First-principles data

r²SCAN with HSE06 band edges predicts that interstitial zinc in normal spinel Al2MgO4 (remark: a lower state may be missing) has a zero phonon line (hole capture at charge 0) of 6.08 eV, a relaxation energy (hole capture at charge 0) of 2.04 eV, a mean phonon energy (hole capture at charge 0) of 58 meV, a classical barrier to nonradiative capture (hole capture at charge 0) of 1.99 eV and an emission width at 300 K (hole capture at charge 0) of 0.90 eV.
DD-RSH-CAM predicts that a lead substitutional on aluminum in ordered AlSb0.75As0.25 (space group P-43m, no. 215) (alloy with an ordered atomic arrangement) (remark: this method missed its lab check on levels) has a zero phonon line (hole capture at charge 0) of 1.06 eV, a relaxation energy (hole capture at charge 0) of 0.15 eV, a mean phonon energy (hole capture at charge 0) of 24 meV, a lower bound on the Huang Rhys factor (hole capture at charge 0) of 6.3, a classical barrier to nonradiative capture (hole capture at charge 0) of 1.37 eV and an emission peak if radiative (hole capture at charge 0) of 0.91 eV.
r²SCAN with HSE06 band edges predicts that a palladium substitutional on boron in cubic BAs (space group F-43m, no. 216) has a zero phonon line (electron capture at charge +1) of 1.20 eV.
r²SCAN with HSE06 band edges predicts that interstitial ruthenium in ordered Mg0.5Zn0.5O (space group Pmc21, no. 26) (alloy with an ordered atomic arrangement) (remark: a lower state may be missing; an unsure finite-size correction) has a zero phonon line (electron capture at charge +3) of 2.70 eV, a relaxation energy (electron capture at charge +3) of 0.96 eV and an emission width at 300 K (electron capture at charge +3) of 0.59 eV.
DD-RSH-CAM predicts that Re on Nb's site in ferroelectric LiNbO3 (space group R3c) has a zero phonon line (hole capture at charge +1) of 3.47 eV, a relaxation energy (hole capture at charge +1) of 1.14 eV, a mean phonon energy (hole capture at charge +1) of 89 meV, a lower bound on the Huang Rhys factor (hole capture at charge +1) of 12.8, a classical barrier to nonradiative capture (hole capture at charge +1) of 1.20 eV and an emission peak if radiative (hole capture at charge +1) of 2.34 eV.
HSE06 predicts that an iridium substitutional on magnesium in ordered Mg0.5Zn0.5Se (space group P-4m2, no. 115) (alloy with an ordered atomic arrangement) has a zero phonon line (electron capture at charge +1) of 1.92 eV, a relaxation energy (electron capture at charge +1) of 0.42 eV, a mean phonon energy (electron capture at charge +1) of 24 meV, a lower bound on the Huang Rhys factor (electron capture at charge +1) of 17.3, a classical barrier to nonradiative capture (electron capture at charge +1) of 1.33 eV and an emission peak if radiative (electron capture at charge +1) of 1.50 eV.
r²SCAN with HSE06 band edges gives a bismuth substitutional on boron in zinc-blende BP (remark: an unsure finite-size correction) a zero phonon line (electron capture at charge +2) of 1.20 eV, a relaxation energy (electron capture at charge +2) of 0.08 eV and an emission width at 300 K (electron capture at charge +2) of 0.15 eV.
r²SCAN+rVV10 with HSE06 band edges predicts that a silicon substitutional on sulfur in stibnite (Sb2S3) (4c site, 3-fold coordinated by antimony, average site–Sb distance 2.75 Å) has a zero phonon line (hole capture at charge -2) of 0.93 eV, a relaxation energy (hole capture at charge -2) of 0.37 eV, a mean phonon energy (hole capture at charge -2) of 18 meV, a lower bound on the Huang Rhys factor (hole capture at charge -2) of 20.2, a classical barrier to nonradiative capture (hole capture at charge -2) of 0.22 eV and an emission width at 300 K (hole capture at charge -2) of 0.33 eV.
HSE06 predicts that a palladium substitutional on aluminum in ordered In0.25Al0.75P (space group P-43m, no. 215) (alloy with an ordered atomic arrangement) has a zero phonon line (electron capture at charge 0) of 1.37 eV, a relaxation energy (electron capture at charge 0) of 0.23 eV, a mean phonon energy (electron capture at charge 0) of 34 meV, a lower bound on the Huang Rhys factor (electron capture at charge 0) of 6.8, a classical barrier to nonradiative capture (electron capture at charge 0) of 1.44 eV and an emission peak if radiative (electron capture at charge 0) of 1.14 eV.
HSE06 gives a vanadium substitutional on gallium in luzonite Ga0.75Al0.25As (alloy with an ordered atomic arrangement) (remark: this method missed its lab check on levels) a zero phonon line (hole capture at charge -1) of 1.33 eV, a relaxation energy (hole capture at charge -1) of 0.17 eV, a mean phonon energy (hole capture at charge -1) of 25 meV, a lower bound on the Huang Rhys factor (hole capture at charge -1) of 6.8, a classical barrier to nonradiative capture (hole capture at charge -1) of 1.99 eV and an emission peak if radiative (hole capture at charge -1) of 1.16 eV.
HSE06 predicts that interstitial potassium in ceria (CeO2) (remark: a lower state may be missing; this method missed its lab check on levels) has a zero phonon line (hole capture at charge 0) of 2.94 eV, a relaxation energy (hole capture at charge 0) of 0.81 eV, a mean phonon energy (hole capture at charge 0) of 63 meV, a lower bound on the Huang Rhys factor (hole capture at charge 0) of 12.9, a classical barrier to nonradiative capture (hole capture at charge 0) of 1.40 eV and an emission peak if radiative (hole capture at charge 0) of 2.13 eV.
r²SCAN with HSE06 band edges predicts that Mn on Si's site in ZrSiO4 (space group I41/amd) (remark: this method missed its lab check on levels) has a zero phonon line (hole capture at charge -1) of 3.34 eV, a relaxation energy (hole capture at charge -1) of 1.28 eV, a mean phonon energy (hole capture at charge -1) of 79 meV, a lower bound on the Huang Rhys factor (hole capture at charge -1) of 16.2, a classical barrier to nonradiative capture (hole capture at charge -1) of 0.84 eV and an emission width at 300 K (hole capture at charge -1) of 0.78 eV.